* InGa2N3 [Imm2], (010) slab, 15.0 Å film: MACE-MPA-0 (machine-learned potential) γ_surf 1.45 J m-2
* B31 nickel monosilicide, (100) slab, 12.7 Å film: PW91 (remark: doubtful: it includes the strain energy of another functional's geometry) γ_surf 2.04 J m-2
* CdSnP2 [R3m], (11-20) surface, 8.5 Å film: DFT-PBE γ_surf 0.44 J m-2
* Hf2TiN3 [C2/m], (100) slab, 6.6 Å film: vdW-DF-cx (remark: doubtful: it includes the strain energy of another functional's geometry) γ_surf 2.03 J m-2
* WGeSi [Cmcm], (001) slab, 6.9 Å film: DFT-PBE γ_surf 1.88 J m-2
* γ′-NbCo3, (111) slab, 8.3 Å film: DFT-PBEsol γ_surf 2.99 J m-2
* Pt2Cu3 [R-3m], (10-11) surface, 4.6 Å film: EAM (force field) γ_surf 2.16 J m-2
* InGaP2 [Pmn21], (100) surface, 8.1 Å film: PET-OMAD-S+D3(BJ) (machine-learned potential) γ_surf 0.94 J m-2
* L12 NiAu3, (111) slab, 6.8 Å film: PET-OMAD-S (machine-learned potential) γ_surf 1.18 J m-2
* HfZrTiN3 [Imm2], (010) slab, 8.9 Å film: r2SCAN+SOC (remark: doubtful: it includes the strain energy of another functional's geometry) γ_surf 1.59 J m-2
* β-yttrium pyrosilicate [C2/m], (110) slab, 5.4 Å film: DFT (r2SCAN) γ_surf 1.23 J m-2
* hafnium silicate (HfSiO4) [Cmmm], (010) slab, 13.0 Å film: PW91 (remark: doubtful: it includes the strain energy of another functional's geometry) γ_surf 1.13 J m-2
* MoP [P-6m2], (11-20) surface, 8.0 Å film: CHGNet 0.3.0 (machine-learned potential) γ_surf 1.16 J m-2
* SiGeO4 [P21], (100) slab, 13.2 Å film: DFT-PBE γ_surf 1.47 J m-2
* B33 ZrNi [Cmcm], (001) surface, 8.1 Å film: DFT-PBEsol (remark: doubtful: it includes the strain energy of another functional's geometry) γ_surf 2.35 J m-2
* FeCoB2 [Amm2], (010) surface, 8.6 Å film: r2SCAN+rVV10 (remark: doubtful: it includes the strain energy of another functional's geometry) γ_surf 3.40 J m-2